Calculated properties

LAK ΔSCF on r2SCAN geometries predicts that an In atom (with a share of the trapped electrons; neighbours O at 2.12, 2.14 and 2.16 Å; nearest metal Ga at 2.74 Å; 1.78 Å from the defect) at an O vacancy (charge 0; the missing O was bonded to 2 In and 1 Ga; nearest metals In at 1.8 Å, Ga at 1.8 Å, In at 2.5 Å, Ga at 3.6 Å and Ga at 3.6 Å) in amorphous In-Ga oxide (In:Ga = 1:2) (remark: not checked against measurements; a learned potential made the glass) has a XPS chemical shift ΔEb of the In 3d level relative to its mean in the defect-free film of 0.04 eV.
LAK ΔSCF on r2SCAN geometries predicts that an In atom (with a share of the trapped electrons; neighbours O at 2.10, 2.13, 2.18 and 2.47 Å; H at 2.29 Å; nearest metal In at 3.18 Å; 1.85 Å from the defect) at an O vacancy holding one H (charge -1; as H on metal; the missing O was bonded to 4 In; nearest metals In at 1.9 Å, In at 1.9 Å, In at 2.2 Å, In at 2.7 Å and In at 3.9 Å) in amorphous mixed oxide of indium, gallium and zinc in the atomic proportions 4:1:1 (remark: not checked against measurements; a learned potential made the glass; it may ionize in a larger cell; metals trap two of the electrons, and in HSE06 such forms are almost never as stable as charge +1; without the cell's charged background, about 0.2 eV higher per unit of positive charge) has a XPS chemical shift ΔEb of the In 3d level relative to its mean in the defect-free film of -0.23 eV.
r2SCAN ΔSCF predicts that an In atom (with a share of the trapped electrons; neighbours O at 2.11, 2.13, 2.14, 2.16 and 2.46 Å; nearest metal In at 2.96 Å; 2.21 Å from the defect) at an O vacancy with one H 2.0 Å away (charge -1; as H on metal; the missing O was bonded to 3 In and 1 Ga; the metals nearest to the vacant site are Ga at 1.8 Å, In at 1.8 Å, In at 2.2 Å, In at 2.4 Å and Ga at 3.8 Å) in amorphous mixed oxide of indium, gallium and zinc in the atomic proportions 3:2:1 (remark: not checked against measurements; a learned potential made the glass; it may ionize in a larger cell; metals trap two of the electrons, and in HSE06 such forms are almost never as stable as charge +1; without the cell's charged background, about 0.2 eV higher per unit of positive charge) has a XPS chemical shift ΔEb of the In 3d level relative to its mean in the defect-free film of -0.40 eV.